Simulation summary

Within r²SCAN with semicore states, an O atom (bonded to 2 In, 1 Ga and 1 Zn at 1.88 to 2.22 Å) in a-InGaZnO4 cooled at a rate of 270 × 10¹² K/s (defect-free, quenched sample 8) (remark: such values missed their lab check; a learned potential made the glass) is found to have a ¹⁷O quadrupolar coupling constant C_Q of -3.71 MHz.